Computed values

With r²SCAN, we obtain for Si$_{3}$CSn$_{2}$ (Imm2) (+1.5% equibiaxial strain in (100)) a computed band gap of 0.00 eV.
Calculations on Cu3Ir4Sn2 (P-3m1) with MACE-MPA-0 (machine-learned potential) (remark: without LO-TO splitting) yield a top zone-centre optical mode of 187 1/cm.
With GGA-PBEsol, we obtain for ordered Rb$_{0.5}$K$_{0.5}$Au$_{2}$P (I-4) a softest optical mode frequency at q = 0 (negative if unstable) of 10.49 1/cm.
With r²SCAN, we obtain for HfCoGe$_{2}$ (P4/nmm) (+4.5% equibiaxial strain in (110)) an a of 3.820 Å, a lattice parameter c of 9.169 Å, a density of 9.518 g/cm3, an average nearest-neighbour interatomic distance of 2.528 Å, a shortest bond length from Ge to its first coordination sphere of 2.360 Å and a largest Ge–ligand distance in the first coordination shell of 2.948 Å.
With r²SCAN, we obtain for CaMn$_{2}$As$_{2}$ (P-3m1) (+2% equibiaxial strain in (0001)) (remark: not the ground state) a softest optical mode frequency at q = 0 (negative if unstable) of 90.13 1/cm.
Calculations on SrFe$_{2}$PAs (I4mm) with r²SCAN yield a C$_{33}$ of 91.74 GPa, a C$_{44}$ of 49.33 GPa, a Poisson's ratio (Voigt–Reuss–Hill average) of 0.257, a longitudinal sound velocity v$_{l}$ (polycrystalline) of 5.266 km s⁻¹, a transverse wave speed c$_{T}$ in a polycrystalline solid of 3.010 km s⁻¹ and a θ$_{D}$ from elastic constants of 386.1 K.
Calculations on ScAsO$_{4}$ (I4$_{1}$/a) with mBEEF yield an average electron effective mass of 1.01 m_0.
With GGA-PBEsol, we obtain for AlBP$_{2}$ (P-4m2) (+0.5% equibiaxial strain in (001)) a softest optical mode frequency at q = 0 (negative if unstable) of 179.8 1/cm, a lattice thermal conductivity (κ$_{xx}$ + κ$_{yy}$ + κ$_{zz}$)/3 at 300 K of 85.07 W/mK, a 300 K lattice thermal conductivity (LTC) transverse to the c axis of 91.01 W/mK, a c-axis component of the lattice thermal conductivity tensor at 300 K of 73.18 W/mK and a κ$_{l}$,avg (300 K, no isotope scattering) of 86.26 W/mK.
Calculations on TaMo2N (C2/m) with vdW-DF3-opt1 yield an electronic DOS in a window of about ±0.2 eV centered on the Fermi energy of 0.562 states/eV per atom and an average Fermi velocity of 4.797 10⁵ m/s.
Calculations on ScRuGa (Cmcm) with HSEsol (remark: without LO-TO splitting) yield a top zone-centre optical mode of 314 1/cm.
With HSE, we obtain for GaAs a computed minimum direct band gap of 1.427 eV. Measurements on it find a band gap of 1.43 eV (sphalerite, at Γ).
With HSE12s+SOC, we obtain for Pb$_{3}$CdTe$_{4}$ (Cmmm) a computed band gap of 0.00 eV.
Calculations on Nb$_{4}$Al$_{3}$ (P6/mmm) with HSEsol yield a computed band gap of 0.00 eV.
With r²SCAN, we obtain for Ag2ZnGeSe4 (I-42m) a softest optical mode frequency at q = 0 (negative if unstable) of 35.50 1/cm.
With HSE, we obtain for Ti$_{3}$MoCu$_{2}$ (P-3m1) an electronic DOS in a window of about ±0.2 eV centered on the Fermi energy of 0.900 states/eV per atom.
With r²SCAN, we obtain for Hf$_{2}$GaC (P6$_{3}$/mmc) an a of 3.279 Å, a lattice parameter c of 13.92 Å, a density of 11.24 g/cm3, an average nearest-neighbour interatomic distance of 2.432 Å and a d$_{min}$(Ga–any atom) of 2.929 Å.
With PET-OMat-S (machine-learned potential), we obtain for Ga$_{2}$Al$_{5}$As$_{5}$Bi$_{2}$ (R3m) a B$_{0}$ of 54 GPa.
Calculations on LiC (Immm) with PBE0 yield a computed minimum direct band gap of 5.495 eV.
With GLLB-SC, we obtain for ZnTlAlSe$_{3}$Te (P1) (-1% equibiaxial strain in (001)) a computed minimum direct band gap of 1.193 eV.
Calculations on ordered Cd$_{0.25}$Hg$_{0.75}$S$_{0.5}$Te$_{0.5}$ (R3m) with DFT-LDA yield a C$_{44}$ of 11.85 GPa, a Poisson's ratio (Voigt–Reuss–Hill average) of 0.373, a longitudinal sound velocity v$_{l}$ (polycrystalline) of 3.109 km s⁻¹, a transverse wave speed c$_{T}$ in a polycrystalline solid of 1.398 km s⁻¹ and a θ$_{D}$ from elastic constants of 152.7 K.
Calculations on Cd$_{3}$Hg$_{2}$ZnS$_{6}$ (P3m1) with r²SCAN+SOC yield a directionally averaged hole effective mass (harmonic mean) of 0.421 m_0.
With GGA-PBEsol, we obtain for Sn$_{2}$Pb$_{3}$Se$_{6}$ (C2) a Hill-averaged shear modulus G$_{H}$ of 16.67 GPa, a VRH Young's modulus of 42.39 GPa, a Poisson's ratio (Voigt–Reuss–Hill average) of 0.271, a longitudinal sound velocity v$_{l}$ (polycrystalline) of 2.750 km s⁻¹, a transverse wave speed c$_{T}$ in a polycrystalline solid of 1.541 km s⁻¹ and a θ$_{D}$ from elastic constants of 166.9 K.
Calculations on RbKMgCl$_{4}$ (I4mm) with GGA-PBEsol yield a softest optical mode frequency at q = 0 (negative if unstable) of 52.35 1/cm, an average electronic part of the relative permittivity of 2.633, a directionally averaged long-wavelength refractive index of 1.623 and an extraordinary minus ordinary refractive index of -0.012.
With r²SCAN, we obtain for SrMgNiGa (R3m) an electronic DOS in a window of about ±0.2 eV centered on the Fermi energy of 0.511 states/eV per atom, an average Fermi velocity of 5.329 10⁵ m/s, an orientationally averaged unscreened plasma frequency of 4.403 eV, a bare in-plane plasma frequency ω$_{p}$,ab of 5.197 eV, a c-axis unscreened plasma energy of 2.034 eV and a direction-averaged ρλ of 15.98 10⁻¹⁶ Ω m².